Calculated properties

| compound | system | method | remark | passivation reaction energy (negative if exothermic) exchanging atoms with N2 molecules and O2 molecules (Fermi level at mid-gap of amorphous HfO2) [eV] |
|---|---|---|---|---|
| an O vacancy with 2 N in place of 2 O beside it near the interface of amorphous HfO2 on amorphous SiO2 | 0.3 Å into the amorphous HfO2 from interface 1 | HSE | one site in one model; a lower structure may be missing; includes a wider rearrangement of the stack; not checked against measurements | 6.15 |